DFT results

- clean Cu(111) surface, tetrakis(dimethylamido)hafnium adsorbed on a full inhibitor layer of trichloro(propyl)silane (bound by Si(nPr)Cl3 → SiC3H7Cl2* + Cl*; 2.0 per nm²), supercell area 1.48 nm², p_gas = 10 Pa: transition-state theory on r²SCAN+rVV10 (remark: not checked against measurements; with estimated vibrations) log10 of the equilibrium fractional coverage by the intact molecule, ignoring reactions (250 °C) -9.0
- CH3F adsorbed on Si-terminated Mo3Si(110): RPBE//rev-vdW-DF2 (remark: the same calculation in rev-vdW-DF2 missed its lab check) adsorption energy (negative if bound) 0.13 eV, formation energy (against CH4(g), HF(g) and H2(g)) 1.34 eV
- aqueous oxidation of the Si-H bond of Si(OSiH3)3-H (a cluster model of silicon's native oxide) by H2O2 with H3O⁺, +3 explicit H2O, [preassociated etchant] = 1 M, stepwise oxidation: r²SCAN-D4/SMD//B3LYP-D4 (remark: this method missed its lab check; the change with temperature is unreliable) log10 of the Eyring rate per bond in s⁻¹ (80 °C, 1 mol/L of preassociated etchant) -0.5
- pristine TiN(100), C atom (bonded to 2 H, N and C) of intact adsorbed BuNH2, adsorption density 0.86 nm⁻²: r²SCAN+rVV10 shortest bond length C-H 1.09 Å, longest bond length C-H 1.10 Å, bond length C-N 1.48 Å, bond length C-C 1.52 Å, height above the adsorbate-free surface's top heavy atom 3.2 Å
- clean NiSi(010) slab (Miller indices referred to the Pnma cell with b shortest), reacted TiCl4 (split into Cl3Ti (on Ni and Si) and Cl (on Si)), adsorption density 0.89 nm⁻²: r²SCAN on r²SCAN+rVV10 geometries (remark: the thin slab distorts; the surface is metastable, as it has a lower form; other products may be lower) work function with the adsorbate 4.99 eV
- the reaction CH3NCH2* → CH3NCH* + H* on Rh(111): harmonic transition-state theory on optB88-vdW//rev-vdW-DF2 (remark: the same calculation in rev-vdW-DF2 missed its lab check on barriers) log10 of the forward rate constant in s⁻¹ (200 °C) 9.0, log10 of the forward rate constant in s⁻¹ (300 °C) 9.8, log10 of the forward rate constant in s⁻¹ (400 °C) 10.4, log10 of the backward rate constant in s⁻¹ (300 °C, per site at unit coverages) 6.8, log10 of the reaction probability per collision from the gas (300 °C) 0.0
- clean W(110) surface, reaction MoO2Cl2 → MoOCl2* + O* at a full inhibitor layer of butanal (bound by butanal → C4H7O* + ½ H2; 4.0 per nm²), supercell area 1.48 nm², p_gas = 10 Pa: transition-state theory on rev-vdW-DF2//r²SCAN+rVV10 (remark: not checked against measurements; the inhibitors move aside, over an unknown barrier; the product can fall back, so it assumes a further step that takes 1 s; with estimated vibrations) log10 of the net rate per site in s⁻¹, ignoring competing reactions (250 °C) 1.8, log10 of the net rate per site in s⁻¹, ignoring competing reactions (400 °C) -1.7, log10 of the net rate per site in s⁻¹, ignoring competing reactions (550 °C) -4.0
- manganese atom replacing molybdenum in a free-standing 2H-MoSe2 monolayer: rev-vdW-DF2 (remark: its spin or shape changed in this method; a lower bound, as the guest's own compounds aren't counted; not checked against measurements) formation energy when neutral (Mo-rich, with Mn from α-Mn) 1.61 eV, formation energy when neutral (Se-rich, with Mn from α-Mn) -0.24 eV